First-principles data

compound  symmetry  system  theory  remark  density of states within about 0.2 eV of the Fermi level [states/eV per atom]
FeBiI (100) surface  Pmn2_1, No. 31  film 9.3 angstroms in thickness  GGA-PBEsol  doubtful  0.683